Computed values

At the SevenNet-l3i5 (machine-learned potential) level, rock salt ZrN (ε_[001] = -2.4%, uniaxial) shows a strain energy per atom of 10.10 meV atom⁻¹ and a σ$_{uniaxial}$ (tensile > 0) of -11.44 GPa.
At the Tersoff (force field) level, GeSi5 in P3m1 (+2% biaxial strain in the (0001) plane, other dimensions held) shows a strain energy per atom of 11.46 meV atom⁻¹ and an average in-plane normal stress (+ tensile, − compressive) of 4.302 GPa.
At the optB88-vdW level, antifluorite Na$_{2}$O (+3% shear, axes [001] and [110]) shows a strain energy per atom of 1.530 meV atom⁻¹ and a τ$_{shear}$ of 1.018 GPa.
According to PET-OMat-S (machine-learned potential), InAl$_{2}$N$_{3}$ in P3m1 (biaxially strained by -3% in the (0001) plane) has a strain energy per atom of 26.37 meV atom⁻¹ and an average in-plane normal stress (+ tensile, − compressive) of -12.12 GPa.
At the PET-OMat-S+D3(BJ) (machine-learned potential) level, Mo4SSe3Te4 in P3m1 (+0.8% biaxial strain in the (0001) plane) shows a strain energy per atom of 1.637 meV atom⁻¹ and an average in-plane normal stress (+ tensile, − compressive) of 1.476 GPa.
At the MACE-MPA-0 (machine-learned potential) level, ordered Sn$_{0.5}$Si$_{0.5}$O$_{2}$ in P6$_{3}$ ((0001) biaxial strain, ε$_{∥}$ = -3%, ε$_{⊥}$ = 0) shows a strain energy per atom of 6.325 meV atom⁻¹ and an average in-plane normal stress (+ tensile, − compressive) of -1.806 GPa.
At the MACE-MPA-0 (machine-learned potential) level, NiCr$_{2}$Se$_{4}$ in Fd$\bar{3}$m (ε_[001] = +0.75%, uniaxial) shows a strain energy per atom of 0.249 meV atom⁻¹ and a σ$_{uniaxial}$ (tensile > 0) of 0.557 GPa.
At the PET-OMat-S (machine-learned potential) level, ordered Na$_{0.5}$Li$_{0.5}$S in P3m1 ((0001) biaxial strain, ε$_{∥}$ = +1.5%, ε$_{⊥}$ = 0) shows a strain energy per atom of 2.061 meV atom⁻¹ and an average in-plane normal stress (+ tensile, − compressive) of 1.060 GPa.